At the DFT (PBEsol) level, Li2MnCoAs2 (P-4m2) (+2.4% biaxial strain in the (001) plane, other dimensions held) (remark: doubtful) shows a DOS within ~0.2 eV of EF of 0.580 states/eV per atom, a spin polarisation of the electronic states near the Fermi level of 1.22 % and a highest spin moment of any atom of 2.527 μB.
According to DFT (PBE), orthorhombic Ga3Al2Sb2As3 (Imm2) has a D_calc of 4.657 g/cm³, a nearest-neighbor distance averaged over all atoms of 2.528 Å, a cell length a of 4.198 Å, a b-axis length of 20.96 Å, a c lattice constant of 5.928 Å and an average of the 4 shortest interatomic distances from the Sb site of 2.658 Å.
At the SCAN level, orthorhombic HfTa2Si6 (C222) (biaxial ε∥ = +2.4%, (010) plane) shows a DOS within ~0.2 eV of EF of 0.219 states/eV per atom.
According to SevenNet-l3i5 (machine-learned potential), monoclinic MgHg3O4 (Pm) (remark: without LO-TO splitting) has an ω_max(Γ) of 469 cm^-1.
According to DFT (PBE), monoclinic ZnSnO2 (Pm) (+1.5% equibiaxial strain in (001), other strain components zero) has a nearest-neighbor distance averaged over all atoms of 2.048 Å, a minimum distance from O to its nearest neighbors of 2.000 Å and a maximum first-shell bond length around oxygen of 2.245 Å.
At the DFT (PBEsol) level, tetragonal Cr2HF (P-4m2) (under 6 GPa pressure) (remark: not the ground state) shows a volume per atom of 9.1 A^3/atom.
At the DFT (PBEsol) level, SnSi3O8 (C2/m) shows a theoretical min. direct gap of 3.024 eV.
At the DFT (PBE) level, monoclinic Cs2Ni2Cl3I3 (Cm) (FM spin arrangement) shows a magnetization M of 0.40 μB per atom.
According to DFT (PBE), tetragonal Pb2NbZrO6 (P4/mmm) has a DOS within ~0.2 eV of EF of 0.375 states/eV per atom.
At the DFT-LDA level, AgCoO2 (R-3m) shows a theoretical min. direct gap of 0.357 eV.
According to DFT (PBE), YPbPS (P4/mmm) (+2.4% biaxial strain in the (001) plane) has an out-of-plane strain normal to (001) of -0.631 %.
At the DFT-LDA level, tetragonal Cd2ZrTiO4S2 (I4mm) (remark: without LO-TO splitting) shows an ω_max(Γ) of 847 cm^-1.
At the DFT-LDA level, Zn2SSe (P3m1) (-3.6% biaxial strain in the (0001) plane) shows a theoretical band gap of 1.24 eV.
According to DFT (PBE), AlB2-type TaB2 (P6/mmm) has a DOS within ~0.2 eV of EF of 0.354 states/eV per atom and a Fermi velocity averaged over the Fermi surface of 8.461 10⁵ m/s.
According to DFT (PBE), tetragonal NbWO5 (I4mm) (under 8 GPa pressure) has a cell length a of 5.250 Å, a c lattice constant of 8.926 Å, a D_calc of 4.816 g/cm³, a nearest-neighbor distance averaged over all atoms of 1.851 Å, a minimum distance from Nb to its nearest neighbors of 1.870 Å and a maximum first-shell bond length around niobium of 1.925 Å.
At the PBE0 level, monoclinic Th2N2BrCl (P21/m) (biaxial ε∥ = -3%, (001) plane) shows a theoretical min. direct gap of 4.377 eV.